Crystal, Case, Theory, Remark, Result
antiparallel PtS2 bilayer undergoing an interlayer translation from the AbC AcB to the AbC BaC registry, "biaxial strain ε = +2%, site order: bottom to top, uppercase = anion", HSE06-D3(BJ) on r2SCAN+rVV10 geometries, not checked against measurements, change in the electrostatic potential offset (upper vacuum plateau minus lower) -194.9 mV; switchable 2D polarization (half the absolute change in out-of-plane dipole moment per unit area) 0.863 pC/m
bilayer of α-In2Se3-type Ga2Se3 (fourfold side down) sliding from AbBcA BaAcB to AbBcA CbBaC stacking, "registry given bottom first, anions in caps", optB86b-vdW, "not checked against measurements; rough, as the gap is nearly or fully closed", change in the electrostatic potential offset (upper vacuum plateau minus lower) -29.2 mV; switchable 2D polarization (half the absolute change in out-of-plane dipole moment per unit area) 0.129 pC/m
parallel H-MoTe2 bilayer switching from AbA BcB to AbA CaC stacking by interlayer sliding, "8 GPa pressure applied perpendicular to the layers, first letter is the lowest site, anion sites in capitals", HSE06-D3(BJ) on r2SCAN+rVV10 geometries, not checked against measurements, change in the electrostatic potential offset (upper vacuum plateau minus lower) 281.0 mV; switchable 2D polarization (half the absolute change in out-of-plane dipole moment per unit area) 1.244 pC/m
stack of two identically oriented MoS2 monolayers gliding from the AbA BcB to the AbA CaC arrangement, "biaxial strain ε = -4%, site order: bottom to top, uppercase = anion", HSE06-D3(BJ) on r2SCAN+rVV10 geometries, not checked against measurements, change in the electrostatic potential offset (upper vacuum plateau minus lower) 75.4 mV; switchable 2D polarization (half the absolute change in out-of-plane dipole moment per unit area) 0.334 pC/m
bilayer of α-In2Se3-type In2S3 (fourfold side down) sliding from AbBcA BaAcB to AbBcA CbBaC stacking, "registry given bottom first, anions in caps", r2SCAN+rVV10, "not checked against measurements; rough, as the gap is nearly or fully closed; a layer's own planes slip at some shifts, so it may keep its form only by symmetry", change in the electrostatic potential offset (upper vacuum plateau minus lower) 7.7 mV; switchable 2D polarization (half the absolute change in out-of-plane dipole moment per unit area) 0.034 pC/m; interlayer binding energy (in AbBcA BaAcB stacking) 15.88 meV/Å²; peak interlayer shear stress (out of AbBcA BaAcB stacking) 351 MPa
a bilayer of MoSSe (Se-Mo-S from the bottom) on WSe2 sliding from AbA BcB to AbA CaC stacking, "sites lettered from the bottom, anions in capitals, strained to a common lattice", HSE06-D3(BJ) on r2SCAN+rVV10 geometries, not checked against measurements, change in the electrostatic potential offset (upper vacuum plateau minus lower) 78.5 mV; switchable 2D polarization (half the absolute change in out-of-plane dipole moment per unit area) 0.348 pC/m
antiparallel ZrSe2 bilayer undergoing an interlayer translation from the AbC AcB to the AbC BaC registry, "biaxial strain ε = +2%, site order: bottom to top, uppercase = anion", HSE06-D3(BJ) on r2SCAN+rVV10 geometries, not checked against measurements, change in the electrostatic potential offset (upper vacuum plateau minus lower) -79.7 mV; switchable 2D polarization (half the absolute change in out-of-plane dipole moment per unit area) 0.353 pC/m
antiparallel SnSe2 bilayer undergoing an interlayer translation from the AbC AcB to the AbC BaC registry, "1 GPa pressure applied perpendicular to the layers, first letter is the lowest site, anion sites in capitals", HSE06-D3(BJ) on r2SCAN+rVV10 geometries, not checked against measurements, change in the electrostatic potential offset (upper vacuum plateau minus lower) -46.4 mV; switchable 2D polarization (half the absolute change in out-of-plane dipole moment per unit area) 0.205 pC/m